Calculated properties

Calculations on Zn₂SnO₄ (P₄₁₂₂) with 12.5% of the Zn sites occupied by Mo (3.1×10²¹ cm⁻³) (ordered array of neutral impurities, 6 nearest-neighbor O, pure host's r2SCAN lattice, spin-orbit coupling neglected) with r2SCAN (remark: not checked against measurements; the valence band edge is ill-defined) yield an ε̄_d(min) − EV of the Mo d level in the conduction band, minority spin of 4.72 eV, a bottom of the Mo d level in the conduction band in the minority-spin channel, referenced to the valence band maximum of 4.16 eV, an E_top of the minority-spin Mo d conduction-band level − E_VBM of 5.21 eV, an electron filling of the minority-spin molybdenum d level within the conduction band of 0.0 % and a percentage of the minority-spin Mo d level in the conduction band residing on the Mo atom of 67 %.

Calculations on cubic SrTiO₃ (Pm-3m) doped with Mo on 12.5% of the Ti sites (2.1×10²¹ cm⁻³) (neutral dopants arranged periodically, fixed undoped r2SCAN cell, without spin-orbit interaction) with HSE06 on r2SCAN geometries (remark: not checked against measurements; its carriers are neither clearly free nor bound) yield an ε̄_d(min) − EV of the Mo d level in the conduction band, minority spin of 5.95 eV, a bottom of the Mo d level in the conduction band in the minority-spin channel, referenced to the valence band maximum of 5.91 eV, an E_top of the minority-spin Mo d conduction-band level − E_VBM of 5.99 eV, an electron filling of the minority-spin molybdenum d level within the conduction band of 0.0 % and a percentage of the minority-spin Mo d level in the conduction band residing on the Mo atom of 29 %.